compound; symmetry; method; result
Rh1 Zn5; Immm, orthorhombic; r2SCAN meta-GGA; "shortest Zn–Zn bond length 2.44 Å; Rh–Zn nearest-neighbor distance 2.62 Å"
Au5 Zn7; C2/m, monoclinic; r2SCAN meta-GGA; Au–Zn nearest-neighbor distance 2.56 Å
Cu2 K1 Mg2 O12 V3; C2/c, monoclinic; r2SCAN meta-GGA; "V–O nearest-neighbor distance 1.67 Å; Cu–O nearest-neighbor distance 1.91 Å; Mg–O nearest-neighbor distance 2.03 Å; K–O nearest-neighbor distance 2.62 Å"
MgPt12In3; P4/mmm; r2SCAN meta-GGA; "Mg–Pt nearest-neighbor distance 2.77 Å; shortest Pt–Pt bond length 2.77 Å; Pt–In nearest-neighbor distance 2.82 Å"
MgPd3Au2; Cmmm; r2SCAN meta-GGA; "Pd–Au nearest-neighbor distance 2.77 Å; Mg–Pd nearest-neighbor distance 2.79 Å"
La3 Rh4 Si4; Immm, orthorhombic; r2SCAN meta-GGA; "shortest Si–Si bond length 2.40 Å; Rh–Si nearest-neighbor distance 2.42 Å; La–Rh nearest-neighbor distance 3.14 Å; La–Si nearest-neighbor distance 3.16 Å"
B1 Sc3 Sn1; Pm3̄m, cubic; r2SCAN meta-GGA; "Sc–B nearest-neighbor distance 2.32 Å; Sc–Sn nearest-neighbor distance 3.29 Å"
Ni15 Zn2 Zr2; R3̄m, rhombohedral; r2SCAN meta-GGA; "shortest Ni–Ni bond length 2.33 Å; shortest Zn–Zn bond length 2.41 Å; Zr–Ni nearest-neighbor distance 2.82 Å"
Ba1 Np2 Pd1 S4; Cmcm, orthorhombic; r2SCAN meta-GGA; "Pd–S nearest-neighbor distance 2.47 Å; Np–S nearest-neighbor distance 2.77 Å; Ba–S nearest-neighbor distance 3.06 Å"
Ce3 K3 Mg1 S8; R3̄m, rhombohedral; r2SCAN+rVV10; "Mg–S nearest-neighbor distance 2.69 Å; Ce–S nearest-neighbor distance 2.75 Å; K–S nearest-neighbor distance 3.16 Å"
Bi1 O6 Ra2 Ta1; R3̄, rhombohedral; r2SCAN meta-GGA; "Ta–O nearest-neighbor distance 2.00 Å; Bi–O nearest-neighbor distance 2.35 Å; Ra–O nearest-neighbor distance 2.96 Å"
Y2Rh3In; P-3m1; r2SCAN meta-GGA; "Y–Rh nearest-neighbor distance 2.79 Å; Rh–In nearest-neighbor distance 2.81 Å"
SrAgIn4; Cmcm; r2SCAN meta-GGA; "Ag–In nearest-neighbor distance 2.80 Å; shortest In–In bond length 3.02 Å; Sr–In nearest-neighbor distance 3.30 Å"
Cu3 F4 H2 O2; P2₁/c, monoclinic; r2SCAN meta-GGA; "O–H nearest-neighbor distance 0.99 Å; H–F nearest-neighbor distance 1.68 Å; Cu–F nearest-neighbor distance 1.90 Å"
Ce3 In11 Pd1; P4/mmm, tetragonal; r2SCAN meta-GGA; "Pd–In nearest-neighbor distance 2.80 Å; shortest In–In bond length 3.00 Å; Ce–In nearest-neighbor distance 3.28 Å"
Y2AuC; P63/mmc; r2SCAN meta-GGA; "Y–C nearest-neighbor distance 2.52 Å; Y–Au nearest-neighbor distance 3.02 Å"
LiMg4Fe2H13; P63/mmc; r2SCAN meta-GGA; "Fe–H nearest-neighbor distance 1.55 Å; Mg–H nearest-neighbor distance 1.83 Å; Li–H nearest-neighbor distance 2.09 Å"
Ca3 Ge1 Pd3; Cmcm, orthorhombic; r2SCAN meta-GGA; "Pd–Ge nearest-neighbor distance 2.53 Å; shortest Pd–Pd bond length 2.72 Å; Ca–Pd nearest-neighbor distance 3.03 Å"
Ni6 Si1 Zn5; Immm, orthorhombic; r2SCAN meta-GGA; "Ni–Si nearest-neighbor distance 2.36 Å; Ni–Zn nearest-neighbor distance 2.44 Å"
C20H16F8I4O4; P-1; r2SCAN+rVV10; "C–H nearest-neighbor distance 1.09 Å; C–F nearest-neighbor distance 1.33 Å; shortest C–C bond length 1.38 Å; C–O nearest-neighbor distance 1.42 Å; C–I nearest-neighbor distance 2.09 Å"
Au4 Ca3 Ge2; C2/m, monoclinic; r2SCAN meta-GGA; "Au–Ge nearest-neighbor distance 2.57 Å; Ca–Au nearest-neighbor distance 3.08 Å"
Pb2Sb2O7; Ima2; r2SCAN meta-GGA; "Sb–O nearest-neighbor distance 1.93 Å; Pb–O nearest-neighbor distance 2.39 Å"
Co1 In5 Sm1; P4/mmm, tetragonal; r2SCAN meta-GGA; "Co–In nearest-neighbor distance 2.69 Å; Sm–In nearest-neighbor distance 3.23 Å"
Al9 Cu2 La1; I4₁/amd, tetragonal; r2SCAN meta-GGA; "Cu–Al nearest-neighbor distance 2.58 Å; La–Al nearest-neighbor distance 3.34 Å"